Simulation summary

HSE06 run on NiPSr2 (space group Amm2, No. 38), on the lattice of Ca2NiP finished: theoretical band gap = 0.00 eV
r2SCAN run on C2Si3 (space group Cm, No. 8) finished: theoretical band gap = 0.00 eV
HSE06 run on Hg3ZnS4 (space group P-43m) finished: theoretical band gap = 1.04 eV
DD-RSH-CAM run on C2O2Rb (space group C2/m, No. 12) finished: theoretical band gap = 6.32 eV
DD-r2SCANH run on Na2MgSnSe4 (space group I-4), at 1 GPa finished: theoretical band gap = 3.54 eV
r2SCAN run on CuGeInS4 (space group I-4, No. 82), +2% biaxial strain in the (100) plane finished: theoretical band gap = 1.41 eV
HSE06+D3(BJ) run on CuS3Sn (space group R-3, No. 148), -0.75% uniaxial strain along [0001] finished: theoretical band gap = 0.00 eV
PBEsol run on RbKAuAs (space group P21/m), -1.5% biaxial strain in the (010) plane finished: theoretical band gap = 0.86 eV
LDA run on Li7Zn (space group Fm-3m, No. 225) finished: theoretical band gap = 0.00 eV
HSE06 run on Ag3PSe4 (space group Pmn2_1, No. 31) finished: theoretical band gap = 1.31 eV
HISS run on As2HfMg (space group C2/m, No. 12) finished: theoretical band gap = 0.00 eV
HSE06 run on O6PtSrW (space group P312, No. 149) finished: theoretical band gap = 3.42 eV
HSE06 run on ordered Zn0.4Cd0.6S0.2Se0.8 (space group Imm2, No. 44) finished: theoretical band gap = 1.95 eV
B1WC run on Al6AsN5 (space group P31m, No. 157) finished: theoretical band gap = 3.96 eV
HSE06 run on Al7AsInN5P2 (space group Pm, No. 6) finished: theoretical band gap = 0.34 eV
HSE06 run on ScRhZnCd3 (space group R3m) (remark: doubtful: the gap is so narrow that the bands may be crossed or inverted) finished: theoretical band gap = 0.09 eV